We ran MACE-MPA-0 (machine-learned potential) on rhombohedral V2TaC2 (space group No. 166) and found that its V/N is 11.0 A^3/atom.
When hexagonal LaB4C4 (space group No. 187) is calculated with PBEsol+D3(BJ), the density of states N(E) averaged over approximately EF ± 0.2 eV is 0.405 states/eV per atom.